Calculated properties

MACE-MPA-0 (machine-learned potential) predicts that Ti-site Sc in TiW [No. 65] (on 1 of 16 sublattice sites) has a substitution energy of 0.94 eV. SevenNet-l3i5 (machine-learned potential) predicts that N-site O (next to 2 Hf and 4 Zr) in ordered Hf0.5Zr0.5N [No. 123] (+1% (001) epitaxial strain, dopant fraction 1/16) has a substitution energy of -1.27 eV.